DFT results

Compound  Symmetry  System  Method  Remark  Result
Sn<sub>4</sub>AuAg<sub>3</sub>Sb<sub>4</sub>  #215  -  AM05  -  formation energy 0.02 eV/atom
TlCaTeI  #160  -  SCAN+rVV10  -  reciprocal of the direction-averaged inverse hole effective mass 0.495 m_0
LiCsSeO<sub>4</sub>  #216  (110) face, 8.6 Å film  HSE06  -  calculated direct band gap 5.602 eV
Ta3Mo  Imma  (001) surface, 9.2 Å film  PBEsol  doubtful  DOS within ~0.2 eV of E<sub>F</sub> 1.110 states/eV per atom
AgPd<sub>4</sub>O<sub>8</sub>  #12  (110) face, 15.6 Å film  r2SCAN+rVV10  -  DOS within ~0.2 eV of E<sub>F</sub> 0.417 states/eV per atom
AlGa<sub>7</sub>As<sub>2</sub>Sb<sub>6</sub>  #8  neutral O interstitial defect, 32-atom cell  r2SCAN+D4  -  calculated maximum gap around the Fermi energy 0.594 eV; calculated energy separation between the highest filled and lowest empty states 0.594 eV
Cu<sub>4</sub>Ni<sub>2</sub>Ca  #139  (101) face, 3.8 Å film  r2SCAN  -  work function φ 4.77 eV
Cd3ZnSSe3  Pm  neutral Se vacancy (site 1 of 3), 32-atom cell, from the pure elements  PET-OMAD-S (machine-learned potential)  -  formation energy 2.13 eV